First-principles data

r2SCAN+D3(BJ)+SOC gives Pt incorporated on the Ag sublattice in Ba₄Rh₂Ag (I4̄2d, no. 122) (substituted fraction x = 1/4) (remark: doubtful: it includes the strain energy of another functional's geometry) an energy of substitution of -1.12 eV.